| formula | symmetry | system | theory | remark | result |
|---|---|---|---|---|---|
| Hg8Bi (100) surface | #139 | - | DFT (r2SCAN) | perhaps lowered by a distortion | γ_surf 0.27 J/m² |
| Heusler ScNi2Sn | Fm-3m | (221) surface, no spin | DFT (r2SCAN) | perhaps lowered by a distortion | γ_surf 1.53 J/m² |
| CdSn2As2 | R-3m | (01-15) surface | r²SCAN+rVV10 | - | work function φ 4.24 eV |
| LiNd2Si2 (110) surface | #127 | - | DFT (r2SCAN) | - | work function φ 2.73 eV |
| Ba3P2O6 | #166 | no spin | DFT (r2SCAN) | - | volume 18.9 Å3/atom |
| L21 Ni2TiGa | - | - | DFT (r2SCAN) | - | compression modulus 185 GPa |
| YPdGa | #62 | - | DFT (r2SCAN) | - | calculated Eg 0.00 eV |
| ThB6 (thorium hexaboride) | #221 | - | RPA on RPBE's orbitals, for r²SCAN's lowest face | - | surface energy in the random phase approximation 1.46 J/m² |